Computed values

r²SCAN gives a vanadium atom occupying a molybdenum lattice site (next to 6 Mo and 2 Nb) in NbW3Mo8 in No. 65 (doped with 4.17% vanadium) (remark: doubtful) a density of states within about 0.4 eV of the Fermi energy of 0.479 states/eV per atom.

optB88-vdW predicts that a (110)-oriented surface of NaPbIrH6 in No. 216 (5.2 Å thick film) (remark: doubtful: it includes the strain energy of another functional's geometry) has a surface energy per unit area of 0.34 J/m2.